Simulation summary

Compound & System & Method & Remark & Result \\
\hline
Cl-terminated monoclinic HfO2(-111) (2.3 terminal and 6.9 bridging Cl nm⁻²) & reaction Cl* + Hf(OtBu)4 → OtBu* + HfCl(OtBu)3 (Hf(OtBu)4 = tetrakis(tert-butoxo)hafnium), surface cell area 1.31 nm², p = 10 Pa & transition-state theory on ωB97M-V//r2SCAN+rVV10 & r2SCAN+rVV10 missed its lab check on sticking probabilities; a higher saddle may lie on the way; crowded by its periodic images; includes the strain of a crowded layer & log10 of the net rate per site in s⁻¹, ignoring competing reactions (150 °C) -20.6; log10 of the net rate per site in s⁻¹, ignoring competing reactions (250 °C) -17.9; log10 of the net rate per site in s⁻¹, ignoring competing reactions (350 °C) -16.1; log10 of the net rate per site in s⁻¹, ignoring competing reactions (450 °C) -14.8 \\
bare molybdenum(110) & reaction InCp → In* + C5H5* (InCp = (cyclopentadienyl)indium) at a full inhibitor layer of butanethiol (bound by BuSH → C4H9S* + ½ H2; 5.9 per nm²), supercell area of 1.54 nm² & r2SCAN+rVV10 & not checked against measurements; a higher saddle may lie on the way; from a constrained structure, not a true saddle; other bonds change too; the inhibitors move aside, over an unknown barrier; the top may be a constrained point on the way into the layer & transition-state energy (relative to the separated reactants) 1.99 eV; shift of the transition-state energy by the inhibitor (inhibited less uninhibited surface, each at its best site) 4.58 eV \\
bare ruthenium(0001) & reaction C6H15O3Si* → C6H14O3Si + H* at a full inhibitor layer of trimethoxy(propyl)silane (bound by Si(nPr)(OMe)3 → SiC6H15O3* + ½ H2; 1.9 per nm²), supercell area of 1.57 nm² & r2SCAN+rVV10 & this method missed its lab check on layers' densities and losses & activation barrier 0.68 eV; reaction energy (to the adsorbed products) -0.10 eV; reaction energy (to the separated products) 2.07 eV; desorption energy of the gaseous product 2.17 eV \\
bare W(110) & tris(tert-butoxy)(hydroxy)silane adsorbed on a full inhibitor layer of aniline (bound by aniline → C6H6N* + ½ H2; 2.7 per nm²), 1.48 nm² cell & r2SCAN+rVV10 & not checked against measurements & molecular adsorption energy (negative if bound) -1.13 eV \\
bare TiN(100) & reaction [C2H5S]* + Ru(tmm)(CO)3 → [C2H5S]Ru(tmm)(CO)2* + CO (Ru(tmm)(CO)3 = tricarbonyl(trimethylenemethane)ruthenium) at a full inhibitor layer of diethyl sulfide (bound by Et2S → C2H5S* + C2H5*; 2.2 per nm²), 1.78 nm² cell & optB88-vdW//r2SCAN+rVV10 & not checked against measurements; other bonds change too & reaction energy (from the separated reactants to the adsorbed products) -0.31 eV \\
methylated amorphous SiO2 (a model of SiOCH), with 2.8 Si-CH3 and 1.4 OH per nm², carrying the product of O-H* + Mo(C6H6)2 → O-Mo(C6H6)(C6H6·H)* & reaction Mo(C6H6)(C6H6·H)* + H2 → Mo(C6H6·H)(H2)* + C6H6 (with the co-reactant's H-H bond parted), supercell area of 1.45 nm² & r2SCAN+rVV10 & one patch of a glass that a learned potential made; the slab may have a lower form & Mo-H distance at the transition state (a bond that the reaction forms) 2.49 Å; Mo-C distance at the transition state (a bond that the reaction breaks, shortest of 6) 2.28 Å; Mo-C distance at the transition state (a bond that the reaction breaks, longest of 6) 3.04 Å; lower bound on the transition state's imaginary frequency 79 cm-1; zero-point correction to the transition-state energy (relative to the separated reactants) 0.08 eV \\